First-principles data

BaF2 (111), top Ba atom (originally bonded to 7 F) carrying 1 py (py = pyridine), 1.48 nm² supercell; r2SCAN+rVV10; Bader net atomic charge (NAC) of Ba 1.72 e; total Bader charge of the ligands 0.01 e; displacement of the Ba atom toward the vacuum 0.10 angstrom; length of the shortest bond between Ba and a surface atom 2.65 angstrom; no. of Ba-surface bonds left 7